First-principles data

We ran r2SCAN meta-GGA on Ni5Ta3Sb5 in #5 and found that its volume is 19.5 Å³ per atom. We ran HSE06 hybrid DFT on Ni13Fe2O16 in C2/m and found that its volume is 9.4 Å³ per atom.